First-principles data

formula  symmetry  case  method  result
AlAg  P-6m2  -  DFT-PBE  ρ$_{0λ}$ within the basal plane 11.97 10⁻¹⁶ Ω m²; out-of-plane (c-axis) ρλ product 11.86 10⁻¹⁶ Ω m²
NbTiCN  R3m  -  DFT-PBEsol  ρ$_{0λ}$ within the basal plane 7.181 10⁻¹⁶ Ω m²; out-of-plane (c-axis) ρλ product 12.61 10⁻¹⁶ Ω m²
Cu$_2$InSb  P-6m2  -  DFT-PBE  ρ$_{0λ}$ within the basal plane 9.889 10⁻¹⁶ Ω m²; out-of-plane (c-axis) ρλ product 14.46 10⁻¹⁶ Ω m²
NiRu  R-3m  -  DFT-PBEsol  ρ$_{0λ}$ within the basal plane 4.142 10⁻¹⁶ Ω m²; out-of-plane (c-axis) ρλ product 6.499 10⁻¹⁶ Ω m²
titanium dihydride (TiH$_2$)  I4/mmm  using the ZrH$_2$ cell parameters  DFT-PBE  ρ$_{0λ}$ within the basal plane 21.75 10⁻¹⁶ Ω m²; out-of-plane (c-axis) ρλ product 19.03 10⁻¹⁶ Ω m²
CuRuWTi  P4mm  -  DFT-PBE  ρ$_{0λ}$ within the basal plane 13.26 10⁻¹⁶ Ω m²; out-of-plane (c-axis) ρλ product 39.14 10⁻¹⁶ Ω m²
body-centered tetragonal indium metal  -  -  r²SCAN+rVV10  ρ$_{0λ}$ within the basal plane 6.669 10⁻¹⁶ Ω m²; out-of-plane (c-axis) ρλ product 7.638 10⁻¹⁶ Ω m²
alpha-titanium  P6$_3$/mmc  -  DFT (LDA)  ρ$_{0λ}$ within the basal plane 11.93 10⁻¹⁶ Ω m²; out-of-plane (c-axis) ρλ product 9.248 10⁻¹⁶ Ω m²
Al  I41/amd  -  optB88-vdW  ρ$_{0λ}$ within the basal plane 5.215 10⁻¹⁶ Ω m²; out-of-plane (c-axis) ρλ product 4.306 10⁻¹⁶ Ω m²
hexagonal close-packed zinc metal  -  -  DFT-PBE  ρ$_{0λ}$ within the basal plane 8.826 10⁻¹⁶ Ω m²; out-of-plane (c-axis) ρλ product 6.366 10⁻¹⁶ Ω m²
Ga$_2$Ca  R-3m  -  DFT-PBEsol  ρ$_{0λ}$ within the basal plane 10.51 10⁻¹⁶ Ω m²; out-of-plane (c-axis) ρλ product 23.02 10⁻¹⁶ Ω m²
HfN  P63/mmc  -  DFT-PBE  ρ$_{0λ}$ within the basal plane 27.30 10⁻¹⁶ Ω m²; out-of-plane (c-axis) ρλ product 6.095 10⁻¹⁶ Ω m²
δ-SnAu  P6$_3$/mmc  pressurized to 1 GPa  DFT-PBEsol  ρ$_{0λ}$ within the basal plane 10.34 10⁻¹⁶ Ω m²; out-of-plane (c-axis) ρλ product 11.95 10⁻¹⁶ Ω m²
AgHf$_2$  I4/mmm  -  DFT-PBEsol  ρ$_{0λ}$ within the basal plane 19.35 10⁻¹⁶ Ω m²; out-of-plane (c-axis) ρλ product 18.39 10⁻¹⁶ Ω m²
Ta2Ge  P-3m1  -  DFT-PBEsol  ρ$_{0λ}$ within the basal plane 16.46 10⁻¹⁶ Ω m²; out-of-plane (c-axis) ρλ product 18.75 10⁻¹⁶ Ω m²
AlNiCuTi  P4mm  -  DFT-PBEsol  ρ$_{0λ}$ within the basal plane 6.895 10⁻¹⁶ Ω m²; out-of-plane (c-axis) ρλ product 16.18 10⁻¹⁶ Ω m²
MgPb  P63/mmc  -  DFT-PBEsol  ρ$_{0λ}$ within the basal plane 10.49 10⁻¹⁶ Ω m²; out-of-plane (c-axis) ρλ product 10.68 10⁻¹⁶ Ω m²
Ca2N  R-3m  at 3 GPa  DFT-PBE  ρ$_{0λ}$ within the basal plane 21.28 10⁻¹⁶ Ω m²; out-of-plane (c-axis) ρλ product 182.2 10⁻¹⁶ Ω m²
NiFe2Co  I4/mmm  -  DFT-PBEsol  ρ$_{0λ}$ within the basal plane 5.627 10⁻¹⁶ Ω m²; out-of-plane (c-axis) ρλ product 9.475 10⁻¹⁶ Ω m²
1T-titanium(IV) selenide  P-3m1  pressurized to 0.5 GPa  PBE+D3(BJ)  ρ$_{0λ}$ within the basal plane 24.23 10⁻¹⁶ Ω m²; out-of-plane (c-axis) ρλ product 50.08 10⁻¹⁶ Ω m²
Al$_2$RuCo  P4/mmm  -  DFT-PBEsol  ρ$_{0λ}$ within the basal plane 9.531 10⁻¹⁶ Ω m²; out-of-plane (c-axis) ρλ product 10.30 10⁻¹⁶ Ω m²; isotropic Poisson ratio (VRH) 0.258; longitudinal sound velocity v$_l$ (polycrystalline) 7.062 km s⁻¹; polycrystalline shear wave velocity 4.036 km s⁻¹; Debye temperature from elastic constants 578.5 K
L10 AuCu  P4/mmm  at 4.5 GPa  DFT-PBE  ρ$_{0λ}$ within the basal plane 7.905 10⁻¹⁶ Ω m²; out-of-plane (c-axis) ρλ product 8.966 10⁻¹⁶ Ω m²
AlB2-type molybdenum diboride  -  -  DFT-PBE  ρ$_{0λ}$ within the basal plane 5.565 10⁻¹⁶ Ω m²; out-of-plane (c-axis) ρλ product 4.745 10⁻¹⁶ Ω m²
NbHfCN  P4/mmm  -  DFT-PBE  ρ$_{0λ}$ within the basal plane 7.696 10⁻¹⁶ Ω m²; out-of-plane (c-axis) ρλ product 7.301 10⁻¹⁶ Ω m²